Computed values

When OsSbTe (P21/c) is measured, the density is 10.96 g/cm³ (arsenopyrite type, 298 K, X-ray density). With r2SCAN+rVV10, we obtain for OsSbTe (P21/c) a density of 10.88 g/cm^3, an energy above the convex hull of competing phases of -15 meV/atom and a crystal binding energy relative to isolated atoms of 4.77 eV per atom. Calculations on Y2GeAs (Cmcm) with r²SCAN yield a density of 5.66 g/cm^3, an energy above the convex hull of competing phases of 19 meV/atom, a crystal binding energy relative to isolated atoms of 5.13 eV per atom and a D(E_F) of 0.32 per eV per atom.